Simulation summary

Pd$_2$NiSn$_4$ intermetallic (R$\bar{3}$m, No. 166), (11$\bar{2}$0) surface, d$_{slab}$ = 10.5 Å; DFT (LDA); density of states within about 0.2 eV of the Fermi energy 0.517 states/eV per atom